First-principles data

Compound & Space group & Theory & Result \\
\hline
Sc3Ta2NbC6 & C2/m & r2SCAN meta-GGA & interband ε2 (3 eV) 9.7; interband ε2 (5 eV) 9.9 \\
HfZrBi$_{4}$ & I422 & r2SCAN+rVV10 & states at Fermi level with spin-orbit coupling 0.41 per eV per atom \\
PdAu$_{5}$Zn$_{4}$ & P4/mmm & r2SCAN meta-GGA & interband ε2 (0.5 eV) 60; interband ε2 (0.75 eV) 43; interband ε2 (1 eV) 24; interband ε2 (1.25 eV) 18; interband ε2 (1.5 eV) 15; interband ε2 (2 eV) 10 \\
Pd$_{5}$Ag & Pmmn & r2SCAN meta-GGA & magnetisation 0.19 T; spin polarisation at Fermi level -50 % \\